Calculated properties

| Formula | System | Method | Remark | Result |
|---|---|---|---|---|
| the product complex of the gas-phase ligand exchange Sn(CH3)4 + AlH3 → SnH(CH3)3 + AlH2(CH3) | singlet | ωB97X-D3(BJ) | - | ΔS with respect to the free reactants at 298 K and 1 bar -119.8 J/(mol K); Sn–Al distance for the extra bond between the two reactants 3.19 Å; Sn–Al Mayer BO (additional inter-reactant bond) 0.17; Hirshfeld fragment charge (first reactant) 0.10 e |
| reaction Mo(CH2CHCH2)Cp(CO)2* → Mo(cyclo[CCHCHCHCH])(CH2CHCH2)(CO)2* + H* on Mo(321) | - | harmonic transition-state theory on optB88-vdW//rev-vdW-DF2 | the same calculation in rev-vdW-DF2 missed its lab check on barriers; a lower path, on which other bonds change too, may exist; the barrier may be far too high, as the path may not begin at the reactant's lowest pose | log10(k$_1$/s⁻¹), forward step, T = 200 °C -6.0; log10(k$_1$/s⁻¹), forward step, T = 300 °C -2.5; log10(k$_1$/s⁻¹), forward step, T = 400 °C 0.0; log10 of the reverse rate coefficient in s⁻¹ per surface site at 300 °C, for unit coverages of the reacting species -11.6; log10 of the reaction probability per incident gas molecule at 300 °C 0.0 |
| otherwise adsorbate-free Si(001)-(2×1) | reaction SiCl2* → SiCl* + Cl* (decomposition of an adsorbed fragment; the group's Cl moves to a surface Si atom that is two bonds from its site) bridging the two atoms of one dimer (Si and Si), 2.36 nm² slab cell | HSE06-D3(BJ)//r2SCAN+rVV10 | r2SCAN+rVV10 missed its lab check on barriers; a state with two lone dangling bonds may have a lower, spin-polarized form | forward reaction barrier, E$_a$,fwd 0.74 eV; barrier for the reverse reaction 0.73 eV |
| hydroxylated monoclinic HfO$_2$ (001) slab, 7.6 bridging OH per nm², 7.6 OH per nm² replaced by Cl | removal of one surface atom as HfCl4(g), lateral cell area of 1.05 nm² | HSE06//r2SCAN+rVV10 | not checked against measurements; an upper bound | E$_{rem}$, lowest value among the sites found, any ligands sourced from the surface 1.16 eV |
| rutile-type TiO$_2$ with 2 substitutional Al on the Ti sublattice and 1 vacancy on the O sublattice per 12-formula-unit cell | one special quasirandom structure, relaxed to zero stress, P1, a ≤ b in the ideal rutile setting | PBEsol on r2SCAN+rVV10 geometries | not checked against measurements | average Born effective charge of O along the a axis -2.84 e; average Born effective charge of O along the b axis -2.82 e; average Born effective charge of O along the c axis -3.29 e |
| reaction 5/2 Zn(C2H5)2(g) + RuF5(g) → Ru(s) + 5/2 ZnF2(g) + 5/2 C2H4(g) + 5/2 C2H6(g) | - | CCSD(T) with measured sublimation enthalpies | - | ΔH$_r$ at 298 K -6.68 eV |
| dissociation of gaseous CoCl(CO)$_2$⁻ into CoCl(CO)⁻ and CO | - | ωB97M-V//ωB97X-D3(BJ) | not checked against measurements; unsure, as CCSD(T) disagrees; spin-contaminated | energy of dissociation at 0 K 0.74 eV |
| aqueous conversion of [Ti(C3H4O3)(OH)2(H2O)2] (distorted octahedral, singlet, ligand bound by 1 alcohol O and 1 carboxyl O) to [Ti(C3H5O3)(OH)3] (trigonal bipyramidal, singlet, ligand bound by 1 alcohol OH and 1 carboxyl O, protonated at coordinated alcohol O) | balanced by liquid water; ligand, in any protonation state: L-lactate | PBE0-D3(BJ)/SMD//B3LYP-D4 with no outer waters | not checked against measurements | ΔG⦵ at 25 °C 6.0 kJ/mol |
| gas-phase reaction TaCl5(C2H4) → TaCl5 + C2H4 | - | ωB97M(2)//PBE0-D3(BJ) | not checked against measurements | enthalpy of bond dissociation at 298 K 29.6 kJ/mol |
| amorphous Al2O3 with 7.2 OH per nm² | reaction [C2H5O]* + MoCl5 → Cl* + [C2H5O]MoCl4 at a full inhibitor layer of ethanol (bound by EtOH + OH* → C2H5O* + H2O; 5.4 per nm²), less one molecule per cell,, 1.11 nm² cell | HSE06-D3(BJ)//r2SCAN+rVV10 | not checked against measurements; in the adsorbed product the ligand only bridges to the surface; one patch of a glass that a learned potential made; the slab has a lower form | reaction energy to the adsorbed products, relative to the separated reactants -0.90 eV |
| aqueous [CrF2(H2O)3] | square pyramidal, quintet | B3LYP-D4/C-PCM with no outer waters | - | O–H distance for the bond involving the most positive hydrogen atom 0.971 Å; ZPVE 197.3 kJ/mol; ligancy of Cr 5 |
| amorphous In-Zn oxide (In:Zn = 1:3) | O atom (bonded to 1 In and 3 Zn; 3.77 Å from the defect) at an O vacancy holding one H (charge -1; as H on metal; the missing O was bonded to 1 In and 3 Zn; nearest metals Zn at 1.5 Å, Zn at 1.8 Å, In at 2.0 Å, Zn at 2.5 Å and Zn at 3.1 Å) | LAK on r2SCAN geometries | such values missed their lab check; a learned potential made the glass; it may ionize in a larger cell; metals trap two of the electrons, and in HSE06 such forms are almost never as stable as charge +1 | oxygen-17 quadrupolar coupling C_Q 4.99 MHz |
| amorphous indium gallium oxide with an atomic In:Ga ratio of 1:2 | O atom (bonded to 2 In and 2 Ga at 1.92 to 2.32 Å), defect-free, melt-quenched sample 2 | HSE06 on r2SCAN geometries | such values missed their lab check; a learned potential made the glass | oxygen-17 quadrupolar coupling C_Q 3.52 MHz |
| bare rutile TiO2(110) | C atom (in C2H6N; bonded to 3 H and N; one of 2 alike) of the adsorbed product of the step SiMe3(NMe2) → SiMe3* + NMe2*, coverage 0.87 per nm² | HSE06 ΔSCF on r2SCAN+rVV10 geometries | its lab check passed, but had no case like this; the product may have lower forms | C 1s binding energy (referenced to the vacuum level of the adsorbate-free surface, calibrated to one measured line) 291.11 eV |
| a-InGaZnO$_4$ model prepared by cooling at 270 K/ps | O atom (bonded to 1 In and 2 Ga; 3.97 Å from the defect) at interstitial H (charge -1; as H on metal; nearest metals In at 1.8 Å, Zn at 2.1 Å, In at 2.8 Å, Ga at 3.1 Å and Zn at 3.3 Å) | DFT (r2SCAN) | such values missed their lab check; a learned potential made the glass; usually not the lowest form at this charge; includes a lasting rearrangement of the glass | oxygen-17 quadrupolar coupling C_Q 5.10 MHz; asymmetry parameter of the nuclear quadrupole interaction 0.66 |
| amorphous ZrO2 on amorphous Al2O3 | O atom (bonded to 3 Al at 1.81 to 1.83 Å; 2.4 Å from the defect's centre; 3.9 Å into the amorphous Al2O3 from the interface) at an O vacancy (charge 0; 5.2 Å into the amorphous Al2O3 from the interface) in a stack | r2SCAN ΔSCF on HSE06 geometries | atoms' shifts narrowly missed their lab check; one small model of the interface; includes this model's interface dipole | O 1s XPS peak shift toward higher binding energy from the average position inside the amorphous ZrO$_2$ before the defect is introduced 1.02 eV |